First-principles data

Within DFT-r2SCAN, beta-Lu₂Si₂O₇ is found to have a bulk modulus B of 160 GPa.

Zr3O in R32 was studied in DFT-r2SCAN, where its bulk modulus B equals 141 GPa.